interstitial H near the interface of amorphous SiO2 on amorphous InGaZnO4 (model 2) (5.0 Å into the amorphous InGaZnO4 from interface 1, bonded to 1 O at charge +1, bonded to 2 In at charge -1) was studied in HISS (remark: one site in one model; shallow levels aren't counted), where its lowest-formation-energy charge state across the whole amorphous InGaZnO4 band gap equals 1 e.